{"compound": "HfZrO4", "space_group": "Pc", "system": "Al on Zr's site next to W on Hf's site, polar orthorhombic phase, Hf and Zr in alternate (001) planes, charge 0, spin 1/2, about C1 symmetry", "method": "r²SCAN on HSE06 geometries", "net spin on all the Al atoms [electrons]": 0.00, "net spin on all the Hf atoms [electrons]": 0.02, "net spin on all the O atoms [electrons]": 0.21, "net spin on all the W atoms [electrons]": 0.73, "net spin on all the Zr atoms [electrons]": 0.03}
{"compound": "alpha-quartz GeO₂", "space_group": "P3₁21", "system": "complex of a substitutional nitrogen impurity at the oxygen site and a substitutional aluminum impurity at the germanium site, q = +1, S = 1/2, approximately C1 symmetry", "method": "DD-PBE0 on HSE06 geometries", "net spin on all the Al atoms [electrons]": 0.00, "net spin on all the Ge atoms [electrons]": 0.01, "net spin on all the N atoms [electrons]": 0.68, "net spin on all the O atoms [electrons]": 0.31}
{"compound": "alpha-Al2O3", "space_group": "R-3c", "system": "Mg on Al's site next to Y on Al's site, charge +2, spin 3/2, about C1 symmetry", "method": "PBEsol on HSE06 geometries", "net spin on all the Al atoms [electrons]": -0.03, "net spin on all the Mg atoms [electrons]": 0.00, "net spin on all the O atoms [electrons]": 3.00, "net spin on all the Y atoms [electrons]": 0.02}
{"compound": "wurtzite AlN", "system": "complex of a nitrogen monovacancy and a substitutional scandium impurity at the aluminum site, q = +2, S = 1/2, approximate Cs symmetry", "method": "DFT-HSE06", "net spin on all the Al atoms [electrons]": 0.52, "net spin on all the N atoms [electrons]": 0.24, "net spin on all the Sc atoms [electrons]": 0.24}
{"compound": "HfSiO₄", "space_group": "I4₁/amd", "system": "complex of a substitutional phosphorus impurity at the silicon site and a substitutional aluminum impurity at the silicon site, q = +1, S = 1/2, approximate Cs symmetry", "method": "r²SCAN on HSE06 geometries", "net spin on all the Al atoms [electrons]": -0.01, "net spin on all the Hf atoms [electrons]": -0.03, "net spin on all the O atoms [electrons]": 1.04, "net spin on all the P atoms [electrons]": 0.00, "net spin on all the Si atoms [electrons]": 0.00}
{"compound": "monoclinic HfO₂", "space_group": "P2₁/c", "system": "complex of a substitutional tungsten impurity at the hafnium site and a substitutional aluminum impurity at the hafnium site, q = 0, S = 1/2, approximately C1 symmetry", "method": "PBEsol on HSE06 geometries", "net spin on all the Al atoms [electrons]": 0.00, "net spin on all the Hf atoms [electrons]": 0.07, "net spin on all the O atoms [electrons]": 0.26, "net spin on all the W atoms [electrons]": 0.67}
{"compound": "monoclinic ZrO₂", "space_group": "P2₁/c", "system": "complex of an oxygen monovacancy and a substitutional aluminum impurity at the zirconium site, q = +2, S = 1/2, 3-fold coordinated O site with a mean Zr–O distance of 2.09 Å, approximate C1 symmetry", "method": "PBEsol on HSE06 geometries", "net spin on all the Al atoms [electrons]": -0.01, "net spin on all the O atoms [electrons]": 1.02, "net spin on all the Zr atoms [electrons]": -0.01}
{"compound": "rutile SnO₂", "space_group": "P4₂/mnm", "system": "complex of a substitutional antimony impurity at the tin site and a substitutional aluminum impurity at the tin site, q = +1, S = 1/2, approximately C1 symmetry", "method": "DFT-HSE06", "net spin on all the Al atoms [electrons]": -0.01, "net spin on all the O atoms [electrons]": 1.02, "net spin on all the Sb atoms [electrons]": 0.00, "net spin on all the Sn atoms [electrons]": -0.02}
{"compound": "alpha-quartz SiO₂", "system": "complex of a substitutional tin impurity at the silicon site and a substitutional aluminum impurity at the silicon site, q = 0, S = 1/2, approximately C1 symmetry", "method": "DFT-HSE06", "remark": "HSE06, which gave the structure, may spread the hole too far", "net spin on all the Al atoms [electrons]": -0.01, "net spin on all the O atoms [electrons]": 1.02, "net spin on all the Si atoms [electrons]": 0.00, "net spin on all the Sn atoms [electrons]": -0.01}
{"compound": "β-Si₃N₄", "system": "complex of a substitutional magnesium impurity at the silicon site and a substitutional aluminum impurity at the silicon site, q = 0, S = 1/2, approximately C1 symmetry", "method": "PBEsol on HSE06 geometries", "net spin on all the Al atoms [electrons]": 0.00, "net spin on all the Mg atoms [electrons]": 0.00, "net spin on all the N atoms [electrons]": 1.01, "net spin on all the Si atoms [electrons]": 0.00}